Relaxed structures from a DFT study of an ordered monolayer of the sulfonic acid C4H10O3S (R-SO3H → RSO3* + H*, R = butyl, H* on a surface anion) on bare tetragonal SrTiO3(001), TiO2-ended

They can include metastable forms, forms that only their symmetry keeps from distorting, and reference structures, such as a clean host or a free molecule. Many lattices were held, and may come from another functional. Learned potentials proposed many of the starting structures, and made any amorphous part.

A slab (12 C, 30 H, 41 O, 3 S, 8 Sr and 12 Ti atoms), relaxed in rev-vdW-DF2 with the first 20 atoms held:
106
Lattice="5.5023 0 0 0 11.0046 0 0 0 36" pbc="T T F"
O 1.368 1.44 1.019
O 4.113 1.425 1.011
O 1.376 4.192 1.007
O 4.133 4.176 1
O 1.368 6.943 1.019
O 4.113 6.927 1.011
O 1.376 9.694 1.007
O 4.133 9.678 1
Ti 2.747 2.672 1.094
Ti 5.495 5.42 1.092
Ti 2.747 8.175 1.094
Ti 5.495 10.922 1.092
Sr 5.501 2.709 2.84
Sr 2.739 5.46 2.839
Sr 5.501 8.211 2.84
Sr 2.739 10.963 2.839
O 5.492 0.015 2.94
O 2.755 2.787 2.94
O 5.492 5.518 2.94
O 2.755 8.289 2.94
O 4.051 1.314 4.838
O 4.052 6.824 4.785
O 1.29 1.46 4.855
Ti 2.754 2.697 4.917
Ti 5.5 5.492 4.918
O 1.305 6.957 4.896
Ti 2.769 8.218 4.945
O 4.19 9.591 4.939
O 4.163 4.069 4.953
O 1.418 4.196 5.02
O 1.431 9.704 5.01
Ti 5.496 10.987 4.951
Sr 5.471 2.711 6.813
Sr 2.79 5.555 6.816
O 5.353 5.7 6.841
Sr 5.491 8.255 6.847
O 5.473 0.163 6.931
O 2.809 2.516 6.891
O 2.897 8.138 6.875
Sr 2.722 10.974 6.895
O 1.342 4.085 8.349
O 4.123 4.177 8.624
O 1.406 6.851 8.622
O 1.326 9.561 8.585
Ti 0.129 5.491 8.736
O 4.057 9.685 8.696
Ti 2.791 2.945 8.755
Ti 2.63 8.281 8.878
Ti 5.436 10.826 8.911
O 1.666 1.21 9.05
O 4.397 1.568 9.072
O 4.148 6.844 9.126
H 4.886 2.064 9.798
H 1.925 0.986 9.982
H 3.916 6.537 10.071
O 2.328 3.385 10.691
O 0.615 5.166 10.71
O 2.501 8.313 10.826
O 0.03 10.665 10.87
O 5.44 2.882 11.12
S 1.023 3.841 11.271
O 3.458 6.21 11.599
O 1.786 0.882 12.033
S 2.679 7.384 12.04
S 0.648 10.988 12.238
H 4.72 1.804 12.716
O 1.425 7.075 12.682
H 4.713 8.321 12.663
H 3.894 0.249 12.768
C 1.439 4.004 12.986
H 2.289 4.703 12.995
O 0.947 9.786 12.982
C 4.796 0.782 13.104
C 3.714 8.341 13.123
H 3.297 9.356 13.086
H 1.804 2.986 13.215
H 5.497 5.458 13.645
H 4.946 3.774 13.812
C 0.317 4.442 13.917
H 3.737 6.694 14.539
C 4.947 0.727 14.62
C 3.728 7.799 14.555
H 2.812 0.758 14.937
H 0.342 1.289 14.942
H 5.101 10.686 14.941
H 3.565 2.354 14.996
H 1.617 7.995 14.974
H 4.694 8.103 15.001
C 3.702 1.301 15.305
C 0.841 4.403 15.359
H 1.744 5.039 15.423
C 2.574 8.303 15.427
H 2.571 9.408 15.411
H 1.175 3.374 15.592
H 4.384 4.29 16.319
H 5.079 5.927 16.27
C 5.323 4.862 16.398
C 3.778 1.211 16.827
H 2.624 6.706 16.92
C 2.668 7.807 16.869
H 3.867 0.162 17.155
H 4.652 1.758 17.217
H 2.879 1.634 17.303
H 3.615 8.12 17.341
H 0.208 4.73 17.421
H 1.843 8.201 17.484

A slab (12 C, 30 H, 41 O, 3 S, 8 Sr and 12 Ti atoms), relaxed in rev-vdW-DF2 with the first 20 atoms held:
106
Lattice="5.5023 0 0 0 11.0046 0 0 0 36" pbc="T T F"
O 1.368 1.44 1.019
O 4.113 1.425 1.011
O 1.376 4.192 1.007
O 4.133 4.176 1
O 1.368 6.943 1.019
O 4.113 6.927 1.011
O 1.376 9.694 1.007
O 4.133 9.678 1
Ti 2.747 2.672 1.094
Ti 5.495 5.42 1.092
Ti 2.747 8.175 1.094
Ti 5.495 10.922 1.092
Sr 5.501 2.709 2.84
Sr 2.739 5.46 2.839
Sr 5.501 8.211 2.84
Sr 2.739 10.963 2.839
O 5.492 0.015 2.94
O 2.755 2.787 2.94
O 5.492 5.518 2.94
O 2.755 8.289 2.94
O 1.414 4.172 4.832
O 1.418 9.682 4.819
O 1.327 1.419 4.877
Ti 2.744 2.755 4.915
O 4.149 4.085 4.942
O 1.327 6.929 4.886
O 4.168 9.601 4.944
Ti 0.012 10.98 4.914
O 4.089 1.345 5.008
Ti 0.022 5.498 4.965
O 4.081 6.849 4.992
Ti 2.738 8.253 4.951
Sr 2.722 0.007 6.812
Sr 0.031 2.826 6.788
Sr 2.781 5.522 6.839
O 2.553 2.803 6.895
O 0.104 5.41 6.879
Sr 0.013 8.237 6.861
O 2.605 8.335 6.884
O 0.17 10.879 6.898
O 4.248 1.462 8.381
O 4.216 6.948 8.64
O 4.014 4.203 8.694
O 1.491 6.679 8.721
O 3.901 9.723 8.715
Ti 2.922 2.809 8.784
Ti 5.303 10.998 8.771
Ti 2.815 8.17 8.885
O 1.592 0.982 8.986
O 1.179 3.815 9.047
Ti 0.033 5.623 8.956
O 1.009 9.3 9.072
H 1.958 0.584 9.816
H 0.745 3.358 9.836
H 0.615 8.885 9.873
O 4.937 0.459 10.718
O 3.315 2.31 10.737
O 2.759 8.141 10.821
O 5.465 5.66 10.873
O 0.213 2.695 11.214
S 4.591 1.776 11.321
O 2.206 10.401 11.623
S 2.987 9.201 11.93
O 4.402 9.38 12.152
S 5.102 5.537 12.372
O 3.991 4.616 12.53
H 1.238 3.867 12.676
H 1.898 5.506 12.809
O 4.918 6.852 12.946
H 3.328 0.85 13.015
C 4.189 1.536 13.028
C 1.068 4.857 13.118
H 1.183 8.44 13.247
H 3.858 2.546 13.321
H 2.625 7.359 13.28
C 2.278 8.399 13.358
H 0.076 10.998 13.623
H 0.746 1.639 13.705
C 5.341 1.036 13.894
C 0.901 4.804 14.637
C 2.81 9.021 14.646
H 3.912 9.058 14.586
H 2.45 10.06 14.746
H 5.501 4.217 14.89
H 2.263 3.155 14.953
H 3.026 4.743 15.03
H 0.728 5.824 15.024
C 2.12 4.187 15.326
C 4.943 1.147 15.372
H 3.977 0.633 15.527
H 4.766 2.211 15.62
H 2.73 7.16 15.723
C 2.407 8.205 15.876
H 1.304 8.178 15.966
H 0.602 10.483 16.142
H 1.466 1.037 16.179
C 0.481 0.559 16.319
C 1.98 4.171 16.848
H 4.131 8.732 17.098
H 1.088 3.603 17.161
H 1.877 5.195 17.245
C 3.03 8.747 17.163
H 2.857 3.711 17.33
H 0.19 0.695 17.373
H 2.722 9.788 17.352
H 2.737 8.146 18.038

A slab (12 C, 30 H, 41 O, 3 S, 8 Sr and 12 Ti atoms), relaxed in rev-vdW-DF2 with the first 20 atoms held:
106
Lattice="5.5023 0 0 0 11.0046 0 0 0 36" pbc="T T F"
O 1.368 1.44 1.019
O 4.113 1.425 1.011
O 1.376 4.192 1.007
O 4.133 4.176 1
O 1.368 6.943 1.019
O 4.113 6.927 1.011
O 1.376 9.694 1.007
O 4.133 9.678 1
Ti 2.747 2.672 1.094
Ti 5.495 5.42 1.092
Ti 2.747 8.175 1.094
Ti 5.495 10.922 1.092
Sr 5.501 2.709 2.84
Sr 2.739 5.46 2.839
Sr 5.501 8.211 2.84
Sr 2.739 10.963 2.839
O 5.492 0.015 2.94
O 2.755 2.787 2.94
O 5.492 5.518 2.94
O 2.755 8.289 2.94
O 1.321 4.089 4.838
O 1.313 9.585 4.822
O 1.426 1.334 4.873
Ti 0 5.449 4.919
O 1.424 6.843 4.86
Ti 2.732 8.22 4.916
Ti 0.001 10.953 4.95
O 4.179 1.445 4.984
Ti 2.725 2.702 4.956
O 4.08 4.202 4.952
O 4.17 6.945 4.996
O 4.06 9.696 4.952
Sr 2.713 5.414 6.791
Sr 0.021 8.234 6.808
Sr 2.733 11 6.836
Sr 5.474 2.709 6.851
O 2.626 2.829 6.887
O 0.191 5.483 6.896
O 2.565 8.359 6.884
O 0.143 10.959 6.886
O 3.984 6.788 8.393
O 4.019 1.289 8.642
O 4.244 4.061 8.675
O 4.331 9.53 8.664
O 1.239 1.58 8.796
Ti 5.324 5.457 8.798
Ti 2.932 8.254 8.771
Ti 5.412 0.069 8.897
Ti 2.708 2.638 8.937
O 1.562 4.443 9.032
O 1.147 7.294 8.997
O 1.74 9.984 9.037
H 2.219 10.5 9.722
H 2.009 4.916 9.812
H 0.795 7.698 9.838
O 3.354 7.858 10.725
O 2.918 2.661 10.838
O 4.911 5.963 10.771
O 5.38 10.962 10.836
O 2.481 5.624 11.133
S 3.626 6.507 11.322
O 0.655 8.711 11.448
S 0.009 9.914 11.968
S 3.318 2.774 12.327
O 4.276 3.842 12.523
O 4.241 9.728 12.636
H 2.053 10.934 12.566
H 1.029 2.49 12.717
H 1.486 4.198 12.68
O 3.723 1.474 12.817
C 1.765 3.217 13.089
C 3.793 6.759 13.09
C 1.118 10.713 13.103
H 3.437 7.791 13.227
H 0.386 7.265 13.252
H 0.594 0.642 13.359
H 0.02 5.545 13.5
H 3.068 6.043 13.506
C 5.171 6.566 13.706
H 1.869 8.926 14.045
C 1.382 9.868 14.346
C 1.888 3.192 14.616
H 0.423 9.607 14.829
H 3.218 10.89 14.834
H 0.011 2.16 14.925
H 2.53 2.347 14.913
H 5.378 3.902 15.03
H 2.41 4.104 14.961
C 5.064 6.8 15.218
C 0.527 3.058 15.312
C 2.274 10.622 15.338
H 4.669 7.817 15.395
H 1.654 7.318 15.536
H 1.772 0.563 15.598
H 4.319 6.103 15.647
H 1.277 5.612 15.838
C 0.895 6.636 15.943
H 3.097 8.912 16.427
C 2.554 9.849 16.625
C 0.651 2.969 16.833
H 0.797 6.85 17.019
H 1.242 2.088 17.136
H 1.619 9.585 17.148
H 5.163 2.885 17.308
H 1.149 3.858 17.252
H 3.168 10.448 17.317

A slab (4 C, 10 H, 19 O, 1 S, 4 Sr and 6 Ti atoms), relaxed in rev-vdW-DF2 with the first 10 atoms held:
44
Lattice="5.5023 0 0 0 5.5023 0 0 0 36" pbc="T T F"
O 1.368 1.44 1.019
O 4.113 1.425 1.011
O 1.376 4.192 1.007
O 4.133 4.176 1
Ti 2.747 2.672 1.094
Ti 5.495 5.42 1.092
Sr 5.501 2.709 2.84
Sr 2.739 5.46 2.839
O 5.492 0.015 2.94
O 2.755 2.787 2.94
O 4.171 1.431 4.801
O 1.412 1.355 4.882
Ti 2.734 2.694 4.934
O 4.093 4.175 4.935
Ti 5.457 5.48 4.936
O 1.347 4.11 5.03
Sr 5.446 2.712 6.82
Sr 2.713 5.478 6.833
O 5.391 0.196 6.883
O 2.899 2.587 6.888
O 1.311 4.063 8.413
O 4.065 4.279 8.695
O 1.527 1.316 8.807
Ti 2.598 2.752 8.826
Ti 5.495 5.347 8.818
O 4.351 1.599 9.234
H 4.945 2.192 9.743
O 2.337 3.33 10.78
O 0.407 4.882 10.772
H 3.074 0.433 11.088
S 1.513 4.284 11.606
C 2.553 0.165 12.022
H 1.848 0.976 12.27
H 4.929 1.404 12.56
O 1.004 3.643 12.792
H 4.176 4.543 12.929
C 3.513 5.389 13.174
C 4.347 1.14 13.461
H 3.669 1.995 13.643
H 2.935 5.107 14.07
H 0.448 0.096 14.507
C 5.285 0.962 14.653
H 0.405 1.858 14.799
H 4.714 0.787 15.58

A slab (4 C, 10 H, 19 O, 1 S, 4 Sr and 6 Ti atoms), relaxed in rev-vdW-DF2 with the first 10 atoms held:
44
Lattice="5.5023 0 0 0 5.5023 0 0 0 36" pbc="T T F"
O 1.368 1.44 1.019
O 4.113 1.425 1.011
O 1.376 4.192 1.007
O 4.133 4.176 1
Ti 2.747 2.672 1.094
Ti 5.495 5.42 1.092
Sr 5.501 2.709 2.84
Sr 2.739 5.46 2.839
O 5.492 0.015 2.94
O 2.755 2.787 2.94
O 1.303 4.075 4.799
O 1.42 1.333 4.911
Ti 2.746 2.734 4.937
O 4.05 4.208 4.905
Ti 0.015 5.451 4.93
O 4.171 1.448 5.033
Sr 0.019 2.765 6.836
Sr 2.736 5.487 6.827
O 2.603 2.93 6.883
O 0.149 5.33 6.888
O 4.079 1.324 8.4
O 1.29 1.469 8.702
Ti 5.49 0.163 8.814
Ti 2.906 2.732 8.816
O 4.217 4.033 8.782
O 1.559 4.312 9.283
H 2.144 4.902 9.81
O 5.038 0.53 10.782
O 3.122 2.093 10.756
H 0.295 3.138 11.069
S 4.223 1.499 11.601
C 5.272 2.88 12.004
H 4.57 3.697 12.243
H 2.146 4.115 12.542
O 3.709 0.868 12.79
H 1.385 1.758 12.926
C 0.723 2.607 13.162
C 1.559 3.86 13.443
H 0.883 4.718 13.615
H 0.141 2.333 14.058
H 3.16 2.824 14.5
C 2.492 3.689 14.64
H 3.11 4.588 14.786
H 1.916 3.516 15.564

A slab (4 C, 10 H, 19 O, 1 S, 4 Sr and 6 Ti atoms), relaxed in rev-vdW-DF2 with the first 10 atoms held:
44
Lattice="5.5023 0 0 0 5.5023 0 0 0 36" pbc="T T F"
O 1.368 1.44 1.019
O 4.113 1.425 1.011
O 1.376 4.192 1.007
O 4.133 4.176 1
Ti 2.747 2.672 1.094
Ti 5.495 5.42 1.092
Sr 5.501 2.709 2.84
Sr 2.739 5.46 2.839
O 5.492 0.015 2.94
O 2.755 2.787 2.94
O 4.112 1.349 4.809
Ti 5.454 0.023 4.926
Ti 2.743 2.772 4.94
O 4.162 4.095 4.878
O 1.36 1.384 4.965
O 1.405 4.144 4.989
Sr 2.734 0.073 6.828
Sr 5.483 2.791 6.823
O 5.317 0.023 6.901
O 2.929 2.66 6.87
O 1.509 4.163 8.425
O 1.291 1.437 8.722
Ti 5.468 0.114 8.838
Ti 2.574 2.793 8.82
O 4.355 3.817 8.941
O 4.035 1.159 9.005
H 4.818 3.373 9.684
O 2.317 3.284 10.806
O 0.447 4.93 10.751
H 3.133 0.397 11.071
S 1.522 4.295 11.6
C 2.599 0.151 12.005
H 1.905 0.979 12.231
H 4.951 1.402 12.562
O 0.979 3.69 12.789
H 4.206 4.535 12.948
C 3.538 5.382 13.174
C 4.364 1.139 13.461
H 3.68 1.99 13.634
H 2.946 5.108 14.064
H 0.472 0.117 14.52
C 5.296 0.973 14.661
H 0.4 1.879 14.811
H 4.72 0.791 15.583

A slab (8 C, 20 H, 54 O, 2 S, 12 Sr and 18 Ti atoms), relaxed in rev-vdW-DF2 with the first 30 atoms held:
114
Lattice="-5.5023 11.0046 0 -5.5023 -5.5023 0 0 0 36" pbc="T T F"
O -4.134 -4.062 1.019
O -6.871 -1.326 1
O -4.126 -1.311 1.007
O -1.369 -1.326 1
O -6.892 1.425 1.011
O -4.134 1.44 1.019
O -1.39 1.425 1.011
O -9.629 4.192 1.007
O -6.871 4.176 1
O -4.126 4.192 1.007
O -6.892 6.927 1.011
O -4.134 6.943 1.019
Ti -5.51 -0.082 1.092
Ti -8.258 2.672 1.094
Ti -2.755 2.672 1.094
Ti -5.51 5.42 1.092
Ti -8.258 8.175 1.094
Ti -5.51 10.922 1.092
Sr -5.503 -2.794 2.84
Sr -2.763 -0.042 2.839
Sr -5.503 2.709 2.84
Sr -8.266 5.46 2.839
Sr -2.763 5.46 2.839
Sr -5.503 8.211 2.84
O -2.747 -2.715 2.94
O -5.512 0.015 2.94
O -0.01 0.015 2.94
O -8.249 2.787 2.94
O -2.747 2.787 2.94
O -5.512 5.518 2.94
O -6.79 1.506 4.847
O -1.258 1.48 4.837
O -6.76 6.999 4.816
O -6.972 -1.27 4.902
O -1.459 -1.264 4.935
Ti -5.536 -0.041 4.939
Ti -0.04 -0.029 4.885
O -4.032 1.3 4.892
Ti -8.269 2.697 4.879
O -6.978 4.238 4.941
O -9.526 6.788 4.907
O -4.028 6.8 4.896
O -4.204 -1.454 5.004
Ti -2.762 2.701 4.954
O -9.722 4.058 4.984
O -4.209 4.057 5.036
Ti -5.55 5.479 4.964
Ti -8.257 8.189 4.96
O -5.603 0.114 6.845
Sr -5.553 -2.767 6.889
Sr -2.809 -0.033 6.857
O -0.065 0.123 6.914
O -2.587 2.621 6.891
O -8.23 2.7 6.886
Sr -5.541 2.696 6.877
Sr -8.287 5.48 6.905
Sr -2.777 5.46 6.874
O -5.626 5.678 6.904
O -8.101 8.113 6.892
Sr -5.54 8.213 6.896
O -4.176 -1.404 8.441
O -4.163 4.097 8.457
O -4.016 1.345 8.708
Ti -8.284 2.664 8.722
Ti -5.494 10.896 8.741
O -6.908 -1.295 8.762
O -1.405 -1.262 8.772
Ti -5.61 -0.036 8.822
O -9.665 4.104 8.82
O -6.934 4.243 8.76
O -9.534 6.866 8.818
O -4.047 6.861 8.848
Ti -2.935 -2.682 8.852
O -6.789 1.471 8.893
Ti -2.908 2.733 8.862
Ti -5.513 5.351 8.873
O -6.694 7.066 9.236
O -1.203 1.524 9.287
H -6.064 7.686 9.662
H -6.205 -3.438 9.954
H -7.862 0.214 10.668
O -3.233 -2.112 10.846
O -5.025 -0.378 10.775
O -3.297 3.204 10.832
O -5.09 4.918 10.834
H -7.3 2.57 11.106
S -4.514 -1.62 11.447
O -5.527 -2.659 11.542
S -3.948 4.315 11.609
C -8.223 0.101 11.702
H -4.158 7.209 11.675
H -9.096 4.201 11.884
C -7.709 2.535 12.138
C -8.761 1.423 12.249
H -7.406 -0.318 12.311
H -3.432 0.921 12.409
H -7.465 4.676 12.419
H -2.118 -0.264 12.516
C -8.247 3.91 12.526
H -6.828 2.288 12.758
O -4.356 3.891 12.924
C -3.034 0.093 13.018
C -4.055 -1.043 13.069
H -3.574 6.805 13.299
H -5.003 -0.731 13.538
H -3.679 -1.934 13.598
H -8.597 3.917 13.571
H -2.038 2.582 13.813
H -0.727 1.387 13.902
C -2.696 0.602 14.422
C -1.657 1.723 14.387
H -3.619 0.969 14.907
H -2.327 -0.236 15.042
H -1.412 2.069 15.403

A slab (8 C, 20 H, 54 O, 2 S, 12 Sr and 18 Ti atoms), relaxed in rev-vdW-DF2 with the first 30 atoms held:
114
Lattice="-5.5023 11.0046 0 -5.5023 -5.5023 0 0 0 36" pbc="T T F"
O -4.134 -4.062 1.019
O -6.871 -1.326 1
O -4.126 -1.311 1.007
O -1.369 -1.326 1
O -6.892 1.425 1.011
O -4.134 1.44 1.019
O -1.39 1.425 1.011
O -9.629 4.192 1.007
O -6.871 4.176 1
O -4.126 4.192 1.007
O -6.892 6.927 1.011
O -4.134 6.943 1.019
Ti -5.51 -0.082 1.092
Ti -8.258 2.672 1.094
Ti -2.755 2.672 1.094
Ti -5.51 5.42 1.092
Ti -8.258 8.175 1.094
Ti -5.51 10.922 1.092
Sr -5.503 -2.794 2.84
Sr -2.763 -0.042 2.839
Sr -5.503 2.709 2.84
Sr -8.266 5.46 2.839
Sr -2.763 5.46 2.839
Sr -5.503 8.211 2.84
O -2.747 -2.715 2.94
O -5.512 0.015 2.94
O -0.01 0.015 2.94
O -8.249 2.787 2.94
O -2.747 2.787 2.94
O -5.512 5.518 2.94
O -4.245 -1.475 4.826
O -6.991 -1.25 4.899
O -1.496 -1.234 4.932
O -1.26 1.512 4.919
Ti -8.268 2.73 4.941
Ti -2.768 2.723 4.877
O -9.76 4.041 4.874
O -4.217 4.006 4.871
O -6.984 4.247 4.9
Ti -5.524 5.485 4.943
O -9.524 6.781 4.916
O -4.013 6.782 4.868
Ti -5.528 10.961 4.881
Ti -2.781 -2.778 4.968
Ti -5.52 -0.065 4.965
O -4.005 1.282 5.012
O -6.759 1.48 4.989
O -6.772 7.006 4.982
O -8.318 2.842 6.844
Sr -5.553 2.791 6.848
O -5.382 5.429 6.844
Sr -2.821 5.533 6.824
O -5.484 -5.474 6.891
Sr -5.479 -2.798 6.869
O -2.882 -2.618 6.893
Sr -2.782 -0.066 6.941
O -2.643 2.876 6.923
Sr -8.274 5.451 6.894
Sr -5.509 8.23 6.91
O -5.421 -0.227 6.952
O -6.937 1.279 8.46
O -6.909 6.813 8.461
Ti -0.07 -0.033 8.732
O -4.175 1.465 8.703
Ti -2.796 2.735 8.723
O -6.741 4.085 8.713
O -4.146 6.963 8.729
O -4.177 -3.996 8.838
Ti -8.386 2.741 8.848
O -6.782 9.596 8.771
Ti -5.576 0.217 8.873
O -1.438 1.328 8.904
O -9.53 4.231 8.873
O -3.943 4.219 8.91
Ti -5.535 5.412 8.857
Ti -8.179 8.065 8.893
O -6.612 -1.565 9.18
O -3.911 -1.192 9.282
H -5.976 -2.143 9.659
H -3.279 -0.632 9.783
O -7.749 2.417 10.743
H -8.357 4.985 10.738
H -3.051 5.272 10.796
O -5.9 5.968 10.785
O -7.633 7.753 10.842
O -5.937 0.713 10.856
H -5.149 9.833 11.206
S -7.074 1.371 11.598
S -6.984 6.625 11.606
H -4.408 -4.264 11.693
H -3.594 2.917 11.82
C -8.24 5.375 11.761
C -2.824 5.633 11.813
H -1.364 0.552 11.975
C -10.628 4.759 12.229
H -3.703 6.186 12.183
C -9.578 5.877 12.297
H -6.983 -1.46 12.438
H -7.791 4.585 12.385
H -1.747 -1.093 12.555
C -1.019 -0.272 12.626
C -3.545 3.443 12.796
C -2.435 4.501 12.757
O -6.652 1.919 12.859
H -4.526 3.937 12.909
O -6.49 7.058 12.885
H -4.82 9.419 12.874
H -9.47 6.235 13.336
H -1.028 0.099 13.663
H -7.773 -0.593 13.768
H -4.128 1.654 13.889
H -2.367 1.948 13.86
C -3.352 2.433 13.923
H -3.417 2.932 14.903

A slab (8 C, 20 H, 54 O, 2 S, 12 Sr and 18 Ti atoms), relaxed in rev-vdW-DF2 with the first 30 atoms held:
114
Lattice="-5.5023 11.0046 0 -5.5023 -5.5023 0 0 0 36" pbc="T T F"
O -4.134 -4.062 1.019
O -6.871 -1.326 1
O -4.126 -1.311 1.007
O -1.369 -1.326 1
O -6.892 1.425 1.011
O -4.134 1.44 1.019
O -1.39 1.425 1.011
O -9.629 4.192 1.007
O -6.871 4.176 1
O -4.126 4.192 1.007
O -6.892 6.927 1.011
O -4.134 6.943 1.019
Ti -5.51 -0.082 1.092
Ti -8.258 2.672 1.094
Ti -2.755 2.672 1.094
Ti -5.51 5.42 1.092
Ti -8.258 8.175 1.094
Ti -5.51 10.922 1.092
Sr -5.503 -2.794 2.84
Sr -2.763 -0.042 2.839
Sr -5.503 2.709 2.84
Sr -8.266 5.46 2.839
Sr -2.763 5.46 2.839
Sr -5.503 8.211 2.84
O -2.747 -2.715 2.94
O -5.512 0.015 2.94
O -0.01 0.015 2.94
O -8.249 2.787 2.94
O -2.747 2.787 2.94
O -5.512 5.518 2.94
O -4.252 -1.477 4.828
O -1.488 -1.239 4.932
O -4.007 1.273 4.871
O -1.267 1.511 4.944
Ti -8.265 2.713 4.945
Ti -2.776 2.71 4.878
O -9.756 4.045 4.87
O -4.21 4.015 4.862
O -6.977 4.237 4.905
Ti -5.519 5.471 4.946
O -9.526 6.781 4.899
O -4.023 6.782 4.873
Ti -5.506 10.962 4.877
O -6.976 -1.267 5.043
Ti -5.497 -0.048 4.962
O -6.768 1.474 4.978
O -6.78 6.999 4.984
Ti -8.272 8.225 4.964
O -8.335 2.838 6.842
O -5.465 -5.461 6.888
Sr -5.463 -2.771 6.867
O -2.901 -2.609 6.881
Sr -2.723 -0.058 6.894
O -5.262 -0.022 6.949
O -2.892 2.686 6.93
Sr -5.55 2.763 6.857
Sr -8.259 5.444 6.888
O -5.396 5.426 6.854
Sr -2.834 5.517 6.878
Sr -5.502 8.219 6.907
O -6.91 1.345 8.456
O -6.939 6.84 8.454
O -6.783 -1.434 8.705
Ti -2.677 2.774 8.728
O -6.782 4.089 8.735
O -4.156 6.974 8.731
Ti -5.522 10.946 8.726
O -4.2 -3.98 8.841
O -6.797 9.624 8.751
Ti -5.699 0.047 8.861
O -1.516 1.335 8.864
Ti -8.36 2.711 8.852
O -9.548 4.236 8.864
Ti -5.526 5.388 8.867
Ti -8.182 8.079 8.878
O -4.021 4.242 8.964
O -3.949 -1.069 9.198
O -4.306 1.658 9.239
H -4.886 2.308 9.694
H -3.354 -0.523 9.758
H -8.41 5.041 10.715
O -7.795 2.337 10.769
O -5.938 5.988 10.778
O -7.642 7.802 10.834
O -6.202 0.43 10.852
H -3.406 5.309 10.998
H -5.241 9.978 11.148
S -7.2 1.246 11.63
S -7.014 6.659 11.594
H -4.414 -4.153 11.671
C -8.293 5.43 11.739
H -1.386 0.767 11.913
C -3.049 5.655 11.982
H -4.271 3.182 12.242
C -5.211 10.399 12.176
C -9.62 5.97 12.267
H -7.374 -1.613 12.435
H -7.865 4.631 12.367
H -3.828 6.296 12.428
H -1.852 -0.866 12.472
C -1.088 -0.078 12.56
O -6.644 1.787 12.842
H -4.951 9.535 12.811
C -2.671 4.496 12.899
O -6.519 7.08 12.878
C -3.9 3.625 13.185
H -9.511 6.31 13.311
H -1.094 0.283 13.601
H -4.721 4.265 13.555
H -7.765 -0.611 13.844
H -2.812 1.852 13.834
C -3.611 2.518 14.194
H -4.508 1.906 14.368
H -3.286 2.94 15.159
